YCu2InO4 [P-3m1, #164] | r2SCAN meta-GGA | effective mass of holes in the a–b plane 2.3 m_e | hole eff. mass (c direction) 16 m_e
C18H14BrN3O2 [P-1] | r2SCAN+rVV10 | effective mass of holes at 3° to the b-axis 1.3 m_e | effective hole mass 16° away from the [1−11] direction 14 m_e | effective hole mass 16° away from the [10−1] direction 22 m_e
CsBiCr2O8 [C2/m] | r2SCAN meta-GGA | hole eff. mass (a direction) 2.2 m_e | mh* along b 3.4 m_e
RbK5I6 [C2/m, #12] | r2SCAN+rVV10 | effective hole mass 3° away from the [101] direction 2.3 m_e | mh* along b 2.4 m_e | effective hole mass 3° away from the [10−1] direction 2.4 m_e
GdAg2CrO4 [P-3m1, #164] | r2SCAN+U | effective mass of holes in the a–b plane 1.3 m_e | hole eff. mass (c direction) 1.8 m_e
NiCo2O6 [C2/m, #12] | r2SCAN+U+rVV10 | effective hole mass 19° away from the [10−1] direction 1.8 m_e | mh* along b 2.6 m_e | effective hole mass 22° away from the [101] direction 2.6 m_e
tetradymite-type Bi2TeSe2 | r2SCAN+rVV10 | effective mass of holes in the a–b plane 0.42 m_e | hole eff. mass (c direction) 1.9 m_e
Tl2VF6 [C2/m] | r2SCAN+U | effective hole mass 4° away from the [10−1] direction 4.3 m_e | hole effective mass at 22° from the c axis 13 m_e | mh* along b 14 m_e
C14H14IN3O2 [P-1, #2] | r2SCAN+rVV10 | hole effective mass at 6° from the a axis 14 m_e
SrLa2Fe2O7 [I4mm] | r2SCAN+U | effective mass of holes in the a–b plane 0.62 m_e
Cs3Na2CeBr9 [P-3m1] | r2SCAN+rVV10 | effective mass of holes in the a–b plane 1.9 m_e
Cs2ZrI4Br2 [C2/m, #12] | r2SCAN+rVV10 | mh* along b 0.75 m_e | hole effective mass at 14° from the c axis 5.0 m_e | hole effective mass at 14 degrees from the direction perpendicular to the bc plane 20 m_e
Rb2ScNpSe4 [P2/m] | r2SCAN+rVV10 | mh* along b 0.26 m_e
CdVO3Cl [Pnma, #62] | r2SCAN meta-GGA | mh* along b 3.6 m_e | hole eff. mass (c direction) 6.9 m_e | hole eff. mass (a direction) 8.0 m_e
Sm2TbYN4 [P2/m, #10] | r2SCAN meta-GGA | mh* along b 0.47 m_e | hole effective mass at 18 degrees from the direction perpendicular to the bc plane 0.49 m_e | hole effective mass at 18° from the c axis 0.51 m_e
BaPd(PO4)2 [R-3, #148] | r2SCAN meta-GGA | effective mass of holes in the a–b plane 8.2 m_e | hole eff. mass (c direction) 16 m_e